hydrogenated amorphous silicon carbide (SiC:H) with 42% H (modelled as Si40C44H60), reaction Si-C + H2 → Si-H + H-C of one molecule with one Si-C bond, at one 1.97 Å bond picked for a low transition state, with the attacked Si bonded to 3 C and 1 Si, and the leaving C to 2 H and 2 Si at angles of 103°, 110° and 130° to the bond
functional: transition-state theory on r²SCAN+rVV10
remark: not checked against measurements; the glass is a bond-switching model; other bonds change too; no tunnelling or back reaction
log₁₀(k0/s⁻¹) at 900 °C, with the zero-point term absorbed into the prefactor k0: 12.6

hydrogenated amorphous silicon carbonitride (SiCN:H) with 39% H (modelled as Si36N22C28H54), reaction Si-H + HF → Si-F + H2 of one molecule with one Si-H bond, at one 1.5 Å bond picked for a low product, with the attacked Si bonded to 1 H, 2 N and 1 C, and the leaving H to 1 Si
functional: transition-state theory on r²SCAN+rVV10
remark: not checked against measurements; the glass is a bond-switching model; no tunnelling or back reaction
log₁₀(k0/s⁻¹) at 900 °C, with the zero-point term absorbed into the prefactor k0: 12.3

amorphous Si28B6P4O75 (BPSG, 3 B : 2 P : 14 Si), reaction Si-O + HF → Si-F + H-O of one molecule with one Si-O bond, attack on the Si of an SiO4 unit at one 1.63 Å bond chosen for a low saddle point, leaving O shared by 2 Si with a bridging angle of 126°
functional: transition-state theory on r²SCAN+rVV10
remark: not checked against measurements; the glass is a bond-switching model; the highest of 2 saddles; no tunnelling or back reaction
log₁₀(k0/s⁻¹) at 900 °C, with the zero-point term absorbed into the prefactor k0: 12.5

OSG (SiCOH) with a Si-CH2-Si to Si-O-Si ratio of 1:3 (Si32C16O48H32 cell), reaction Si-O + H2 → Si-H + H-O of one molecule with one Si-O bond, one bond chosen for product stability, 1.62 Å long, coordination 4 O at the attacked Si and 2 Si at the leaving O, angle at that O 162°
functional: transition-state theory on r²SCAN+rVV10
remark: not checked against measurements; the glass is a bond-switching model; no tunnelling or back reaction
log₁₀(k0/s⁻¹) at 900 °C, with the zero-point term absorbed into the prefactor k0: 10.1

amorphous SiN:H network in which H makes up 20% of the atoms (Si44N62H26 cell), reaction Si-N + CH3OH → Si-OCH3 + H-N of one molecule with one Si-N bond, one typical bond, r = 1.76 Å, θ(Si–N–Si) = 120°/122° to it, nearest neighbors of attacked Si: 4 N, of leaving N: 3 Si
functional: transition-state theory on r²SCAN+rVV10
remark: not checked against measurements; the glass is a bond-switching model; other bonds change too; the highest of 2 saddles; rough, as the saddle's unstable mode wasn't resolved; the attacked bond doesn't fully break; a higher saddle may lie on the way; no tunnelling or back reaction
log₁₀(k0/s⁻¹) at 25 °C, with the zero-point term absorbed into the prefactor k0: 12.9
common logarithm of the rate constant in s⁻¹ at T = 400 °C, given a molecule neighboring the bond: -7.2
log₁₀(k0/s⁻¹) at 400 °C, with the zero-point term absorbed into the prefactor k0: 12.7
common logarithm of the rate constant in s⁻¹ at T = 900 °C, given a molecule neighboring the bond: 1.2
log₁₀(k0/s⁻¹) at 900 °C, with the zero-point term absorbed into the prefactor k0: 12.6

porous OSG (SiCOH) network of composition Si27C18O45H54 with three Si atoms for every two methyl groups, reaction Si-O + HCl → Si-Cl + H-O of one molecule with one Si-O bond, one typical bond, r = 1.62 Å, θ(Si–O–Si) = 141°, nearest neighbors of attacked Si: 3 O and 1 C, of leaving O: 2 Si
functional: transition-state theory on r²SCAN+rVV10
remark: not checked against measurements; the glass is a bond-switching model; rough, as the saddle's unstable mode wasn't resolved; no tunnelling or back reaction
log₁₀(k0/s⁻¹) at 25 °C, with the zero-point term absorbed into the prefactor k0: 10.6
common logarithm of the rate constant in s⁻¹ at T = 400 °C, given a molecule neighboring the bond: -0.3
log10 of the number of reactions per bond per second at 400 °C when equilibrated with the gas at 1 bar: -4.5
log₁₀(k0/s⁻¹) at 400 °C, with the zero-point term absorbed into the prefactor k0: 11.0
common logarithm of the rate constant in s⁻¹ at T = 900 °C, given a molecule neighboring the bond: 4.6
log10 of the number of reactions per bond per second at 900 °C when equilibrated with the gas at 1 bar: -0.4

amorphous Si2N2O, reaction Si-N + HBr → Si-Br + H-N of one molecule with one Si-N bond, at one 1.72 Å bond picked for a low transition state, with the attacked Si bonded to 1 O and 3 N, and the leaving N to 3 Si at angles of 87° and 122° to the bond
functional: transition-state theory on r²SCAN+rVV10
remark: not checked against measurements; a learned potential made the glass; the highest of 2 saddles; the attacked bond doesn't fully break; no tunnelling or back reaction
log₁₀(k0/s⁻¹) at 900 °C, with the zero-point term absorbed into the prefactor k0: 12.9

amorphous SiO2 of ordinary density, built by bond switching, reaction Si-O + H2O → Si-OH + H-O of one molecule with one Si-O bond, at one 1.64 Å bond picked for a low product, with the attacked Si bonded to 4 O, and the leaving O to 2 Si at an angle of 143° to the bond
functional: transition-state theory on r²SCAN+rVV10
remark: not checked against measurements; the glass is a bond-switching model; no tunnelling or back reaction
log₁₀(k0/s⁻¹) at 900 °C, with the zero-point term absorbed into the prefactor k0: 12.3